DFT results

TiVW2 (space group Fm-3m); r2SCAN meta-GGA; atomic volume: 15.5 Å³ per atom
triclinic Ge₅NbOF₁₅ (space group #1); r²SCAN+rVV10; atomic volume: 13.7 Å³ per atom